DFT results

According to PET-MAD (a learned potential), Si hopping along Si²⁺-O-Si⁴⁺ at a Si(110)/SiO2 interface, model A (across 32: Si-O-Si 157°) at -0.1% strain has a formation energy relative to the atom in crystalline Si of 4.05 eV and an energy change in the hop of 1.03 eV.